LaGaSe2 (P21) was studied in AM05, where its average volume per atom equals 24.1 Å3/atom.